Simulation summary

compound, space group, system, theory, E_vac − EF [eV]
ZnNi3Ta2, P6_3/mmc, "(10-10) surface plane, 8.4 Å thick layer", HSEsol, 4.4
Al3AuRu2, P4/mmm, "(1 1 0) surface plane, 10.9 Å thick layer", PBEsol, 4.8
ZnCaBa, P4/nmm, "(1 1 0) surface plane, 10.9 Å thick layer", LDA, 1.4
Al3Fe4Si, P4/mmm, "(1 1 0) surface plane, 6.0 Å thick layer", PBEsol, 4.8